DFT results

α-cristobalite SiO2(101) surface with 4.9 single silanols/nm², etch step (*O)2SiF2 + CF4(g) → (*O)SiF3 + *OCF3 (CF4 breaking the Si-O back bond; once the site has reacted with 1 HF), 1.63 nm² cell
functional: r2SCAN+rVV10
length of the new Si-F bond in the product: 1.56 Å
length of the new O-C bond in the product: 1.35 Å

Si(100) 2×1 with both atoms of every dimer bearing one F, etch step (*Ge)2(*GeF)SiF + F2(g) → (*Ge)2SiF2 + *GeF2 (F2 breaking the Si-Ge dimer bond; Ge in place of three of the site's Si neighbours), 1.18 nm² cell
functional: r2SCAN+rVV10
length of the new Si-F bond in the product: 1.58 Å
length of the new Ge-F bond in the product: 1.72 Å

amorphous Si3N4 with NH2 and NH surface densities of 4.3 and 4.3 nm⁻², etch step (*N)3Si(NH2) + HF(g) + NH3(g) → (*N)3SiF + NH3(g) + NH3(g) (HF replacing NH2, with NH3 as the proton's relay), at the Si that starts bonded to N at 1.72, N at 1.75, N at 1.77 and N at 1.77 Å, whose 1.72 Å bond breaks, 1.16 nm² cell
functional: r2SCAN+rVV10
remark: its edge-sharing tetrahedra may be unusually reactive; one patch of a glass that a learned potential made; one site of one small amorphous model; the surface is metastable, as it has a lower form
length of the new Si-F bond in the product: 1.61 Å